compound; space group; case; theory; remark; result; lab value
CrC2; P6/mmm; on the lattice of CrB2; SCAN; -; "density of states within about 0.2 eV of the Fermi energy 0.349 states/eV per atom; average vF 5.551 10⁵ m/s; spin polarisation near the Fermi level 11.21 %; maximum atom-resolved spin moment 2.896 μ_B"; -
Pt6InGe; I-42m; -; r2SCAN meta-GGA; -; density of states within about 0.2 eV of the Fermi energy 0.487 states/eV per atom; -
BaCaMgAu2; I-4m2; -; r2SCAN meta-GGA; -; "density of states within about 0.2 eV of the Fermi energy 0.605 states/eV per atom; free-carrier plasma energy averaged over all directions 3.774 eV; bare in-plane plasma frequency ωp,ab 3.813 eV; c-axis Drude plasma frequency 3.696 eV; direction-averaged ρλ 18.31 10⁻¹⁶ Ω m²; product of resistivity and electron mean free path in the ab plane 17.53 10⁻¹⁶ Ω m²"; -
barium disilicide; P6/mmm; -; DFT (PBEsol); -; "density of states within about 0.2 eV of the Fermi energy 0.579 states/eV per atom; average vF 5.496 10⁵ m/s"; -
Ta5Hg; P4/mmm; -; rev-vdW-DF2; -; density of states within about 0.2 eV of the Fermi energy 1.101 states/eV per atom; -
MgCuZn2; Cmmm; lattice parameters set to MgAgZn2 values; DFT (PBEsol); -; "density of states within about 0.2 eV of the Fermi energy 0.305 states/eV per atom; average vF 10.24 10⁵ m/s; free-carrier plasma energy averaged over all directions 8.405 eV; direction-averaged ρλ 8.428 10⁻¹⁶ Ω m²"; -
Ti2Ir3Ga; P4/mmm; -; rVV10; -; density of states within about 0.2 eV of the Fermi energy 1.122 states/eV per atom; -
ordered Mg0.5Hg1.5La; P4/mmm; -; DFT-LDA; -; density of states within about 0.2 eV of the Fermi energy 0.758 states/eV per atom; -
GdNi4Sn; Cmmm; -; LDA+U+SOC; -; "density of states within about 0.2 eV of the Fermi energy 0.752 states/eV per atom; maximum atom-resolved spin moment 6.876 μ_B; maximum absolute local orbital moment 0.007 μ_B"; -
HfZr2Ni; P4/mmm; -; HSE06 hybrid DFT; -; "density of states within about 0.2 eV of the Fermi energy 0.772 states/eV per atom; average vF 3.467 10⁵ m/s"; -
WC-type HfS; P-6m2; -2.4% biaxial strain in the (11-20) plane; DFT-LDA; -; density of states within about 0.2 eV of the Fermi energy 0.074 states/eV per atom; -
Ca4SbAs; P4/mmm; -; r²SCAN+SOC; -; density of states within about 0.2 eV of the Fermi energy 0.425 states/eV per atom; -
BaInAu2Zn; I-4m2; -; WC; -; density of states within about 0.2 eV of the Fermi energy 0.542 states/eV per atom; -
LaRu2BGe2; P4/mmm; -; HISS; doubtful: the average over energy may be far from the value at the Fermi level itself, and can even change the other way; density of states within about 0.2 eV of the Fermi energy 0.296 states/eV per atom; -
Co2FePb; Fm-3m; -; DFT (PBEsol); -; "density of states within about 0.2 eV of the Fermi energy 1.329 states/eV per atom; average vF 1.807 10⁵ m/s; spin polarisation near the Fermi level -72.24 %; VRH shear modulus G 34.05 GPa; Young's modulus (Voigt–Reuss–Hill average) 95.41 GPa; single-crystal elastic constant C11 183.7 GPa"; -
Mg5Zn; P-6m2; -; DFT-LDA; -; density of states within about 0.2 eV of the Fermi energy 0.406 states/eV per atom; -
ScTiP2; R-3m; under 10 GPa pressure; HSE06 hybrid DFT; -; "density of states within about 0.2 eV of the Fermi energy 0.386 states/eV per atom; average vF 5.837 10⁵ m/s"; -
Ca3Ag2Si; P4/mmm; -; DFT-LDA; -; density of states within about 0.2 eV of the Fermi energy 0.477 states/eV per atom; -
gold; -; -; DFT (PBEsol); -; "density of states within about 0.2 eV of the Fermi energy 0.284 states/eV per atom; average vF 13.37 10⁵ m/s; free-carrier plasma energy averaged over all directions 8.920 eV; direction-averaged ρλ 8.376 10⁻¹⁶ Ω m²"; plasma energy 8.7 eV
Mo2Ru3Ni; P-6m2; strained +6.75% in shear between [11-20] and [1-100]; DFT-LDA; -; "density of states within about 0.2 eV of the Fermi energy 1.188 states/eV per atom; maximum atom-resolved spin moment 0.000 μ_B"; -
GeSi3C3Sn; R3m; -; OFR2; -; density of states within about 0.2 eV of the Fermi energy 0.123 states/eV per atom; -
TiRuWN3; P-6; -; AM05; -; density of states within about 0.2 eV of the Fermi energy 0.458 states/eV per atom; -
FeAgO4; I-4; -; PBEsol+SOC; -; "density of states within about 0.2 eV of the Fermi energy 0.557 states/eV per atom; maximum atom-resolved spin moment 0.710 μ_B; maximum absolute local orbital moment 0.015 μ_B"; -
Pd2AuSn; Fm-3m; -; r2SCAN meta-GGA; -; "density of states within about 0.2 eV of the Fermi energy 0.365 states/eV per atom; average vF 10.02 10⁵ m/s"; -
Ca2LaN2; R-3m; -; r²SCAN+rVV10; -; density of states within about 0.2 eV of the Fermi energy 0.160 states/eV per atom; -
YCdCu; I4mm; -; DFT-LDA; -; "density of states within about 0.2 eV of the Fermi energy 0.779 states/eV per atom; average vF 3.966 10⁵ m/s"; -
MgAgPdAu; Pmmm; -; HSE06 hybrid DFT; -; "density of states within about 0.2 eV of the Fermi energy 0.202 states/eV per atom; average vF 9.605 10⁵ m/s; VRH shear modulus G 47.00 GPa; Young's modulus (Voigt–Reuss–Hill average) 123.8 GPa; Voigt-Reuss-Hill Poisson ratio ν_VRH 0.317; aggregate compressional wave velocity VP 4.004 km/s"; -
Ca2Sn2GeP; P4mm; -; HSE03; -; density of states within about 0.2 eV of the Fermi energy 0.358 states/eV per atom; -
IrNiCu; I4mm; at 2.5 GPa; HSE06 hybrid DFT; -; "density of states within about 0.2 eV of the Fermi energy 0.701 states/eV per atom; average vF 3.927 10⁵ m/s"; -
AgVGe; P4/nmm; lattice parameters set to MgVGe values; BLYP; -; density of states within about 0.2 eV of the Fermi energy 1.033 states/eV per atom; -
AuCuZn; P3m1; -; r²SCAN-L; -; "density of states within about 0.2 eV of the Fermi energy 0.284 states/eV per atom; average vF 11.21 10⁵ m/s"; -
Cu2Zn3; P-3m1; -; rSCAN; -; density of states within about 0.2 eV of the Fermi energy 0.339 states/eV per atom; -